Computed values

Fe$_{4}$Hf$_{5}$Mn (P4/mmm) by r2SCAN => volume 15.3 Å³/atom
zinc tantalate (ZnTa$_{2}$O$_{6}$) (P4$_{2}$/mnm), (001) slab, slab thickness = 9.2 Å by PBEsol => surface energy 1.89 J/m2
CoRh$_{7}$W (Fmm2) by r2SCAN+rVV10 => density of states within about 0.4 eV of the Fermi level 0.975 states/eV per atom, spin polarisation near the Fermi level 0.61 %, largest spin moment on one atom 1.852 μB
In3GaAl4Sb8 (Pm), neutral In vacancy (site 3 of 3), 32-atom cell by r2SCAN => mean outward shift of the defect site's first shell of neighbours -0.270 Å, largest shift of a host atom 0.397 Å
AlCdLa$_{3}$S$_{7}$ (P6$_{3}$), neutral point defect Li$_{\mathrm{i}}$, 24-atom cell, chemical potentials of the pure elements by r2SCAN+SOC (remark: doubtful: it includes the strain energy of another functional's geometry) => formation energy 0.24 eV
N$_{5}$NbTi$_{3}$Zr (R3m), neutral point defect Nb$_{\mathrm{Ti}}$ (site 1 of 3), 40-atom cell, chemical potentials of the pure elements by PBEsol (remark: doubtful: the cells may differ in a second way, such as a distortion that only some of them made, so their differences needn't come from the stated change) => formation energy 1.41 eV
GeHfO$_{8}$Sn$_{2}$ (Immm), neutral point defect V$_{\mathrm{O}}$ (next to 1 Ge, 1 Hf and 1 Sn), 24-atom cell, chemical potentials of the pure elements by HSE06 (remark: doubtful: it includes the strain energy of another functional's geometry) => formation energy 4.34 eV
Ca$_{2}$Cu$_{4}$PSi$_{3}$ (P4mm), neutral point defect Cu$_{\mathrm{Si}}$ (site 3 of 3), periodic cell with 40 atoms by r2SCAN+D4 => density of states within about 0.4 eV of the Fermi level 0.262 states/eV per atom
S$_{6}$Se$_{2}$Sn$_{3}$Ti (C2) by RS-DDH => computed widest gap near the Fermi level 0.906 eV, computed gap between filled and empty levels 0.906 eV
CoFe$_{2}$Ni$_{3}$ (P-3m1), (11-20) slab, slab thickness = 6.2 Å by HSEsol (remark: doubtful: the cells may be in different spin or electronic states, so their differences needn't come from the stated change) => density of states within about 0.2 eV of the Fermi level 0.245 states/eV per atom, spin polarisation near the Fermi level 4.93 %, largest spin moment on one atom 3.414 μB
Al$_{5}$Co$_{2}$Ni$_{2}$Ru (Amm2), (010) slab, slab thickness = 4.0 Å by vdW-DF2 => density of states within about 0.2 eV of the Fermi level 0.874 states/eV per atom, spin polarisation near the Fermi level -20.22 %, largest spin moment on one atom 1.130 μB
Pd5SnSe2 (I4/mmm) by rVV10 => formation energy -0.35 eV/atom
Sc4C2F3, N substituting for C in a sheet, 1 in 8 by HSE06 => work function 3.45 eV
RbKGa2H2 (Cm) by SOGGA => volume 22.2 Å³/atom
CuMn$_{2}$S$_{4}$ (Fd-3m) by PET-OMat-S (machine-learned potential) => shear modulus (Hill average) 34.74 GPa, Young's modulus (Hill average) 93.71 GPa, elastic constant C11 154.4 GPa, elastic constant C12 77.53 GPa, elastic constant C44 32.48 GPa, Poisson's ratio (Hill average) 0.349
CaCs$_{2}$Se$_{2}$ (C2/c), point defect As$_{\mathrm{Se}}$, site fraction 1/12 by HSE06 => computed widest gap near the Fermi level 1.396 eV, computed gap between filled and empty levels 1.396 eV, net spin moment of the cell 1 μB
Mg3Bi2, (0001) film, about 14 Å thick, with As for the outermost Bi by r2SCAN => computed smallest direct gap 0.762 eV
AlCrPt$_{2}$ (P4/mmm), neutral point defect Al$_{\mathrm{Cr}}$, 32-atom cell, chemical potentials of the pure elements by r2SCAN+rVV10 => formation energy -1.39 eV
Au2Ga2Sn (P63/mmc) by r2SCAN+SOC => density of states within about 0.2 eV of the Fermi level 0.315 states/eV per atom
Ti3Nb3Ge4 (C2), Si substituting for Ge (site 1 of 3), 1 in 12 by r2SCAN => lattice constant a 9.590 Å, lattice constant b 9.654 Å, lattice constant c 3.507 Å, mean distance from the doped site to its 9 nearest neighbours 2.624 Å, change in volume per atom -0.412 %
Al$_{2}$CoCuNi (P3m1), (11-20) slab, slab thickness = 5.9 Å by PBEsol => density of states within about 0.2 eV of the Fermi level 0.733 states/eV per atom
D03 triiron silicide by PBEsol+DMFT => largest lasting moment of a d shell in the paramagnet 2.357 μB, largest instantaneous moment of a d shell 2.619 μB
Cu$_{6}$GeSe$_{8}$Ti (I-4m2), point defect P$_{\mathrm{Se}}$ (next to 3 Cu and 1 Ti), site fraction 1/16 by LDA (remark: doubtful: it includes the strain energy of another functional's geometry) => substitution energy 1.19 eV
wolframite-type indium orthovanadate, point defect P$_{\mathrm{In}}$, site fraction 1/4 by TPSS => net spin moment of the cell 2 μB, largest spin moment on one atom 1.646 μB
Pd$_{5}$Sn (R32), neutral point defect Sn$_{\mathrm{Pd}}$ (next to 10 Pd and 2 Sn), in the tin-rich limit, using a cell of 24 atoms by r2SCAN+rVV10 => formation energy -1.24 eV
AlBa$_{2}$Sn$_{3}$Zn$_{4}$ (P-4m2), neutral point defect Sn$_{\mathrm{Zn}}$ (site 1 of 3), periodic cell with 30 atoms by HSE06 => density of states within about 0.4 eV of the Fermi level 0.237 states/eV per atom
In5GaSe3S3 (P3m1) by rVV10 => shear modulus (Hill average) 15.56 GPa, Young's modulus (Hill average) 39.85 GPa, elastic constant C11 69.71 GPa, elastic constant C12 22.88 GPa, elastic constant C13 15.37 GPa
RbO3 (P21/c), (001) surface, 11.2 Å film by PBEsol => computed smallest direct gap 0.733 eV
MgPd$_{6}$Sc (P4/mmm), neutral point defect Mg$_{\mathrm{Pd}}$ (next to 8 Pd and 4 Sc), periodic cell with 32 atoms by vdW-DF-cx => density of states within about 0.4 eV of the Fermi level 0.700 states/eV per atom
Mg$_{2}$SeTe (R3m), neutral point defect Se$_{\mathrm{i}}$, 52-atom cell, chemical potentials of the pure elements by HSE06 => formation energy 0.90 eV
K3SeO4F (I4/mcm), Br substituting for F, 1 in 4 by r2SCAN => computed widest gap near the Fermi level 4.819 eV, computed gap between filled and empty levels 4.819 eV
Cu2HfS2Se (C2/m), (001) surface, 13.3 Å film by r2SCAN+rVV10 => ionization potential 4.63 eV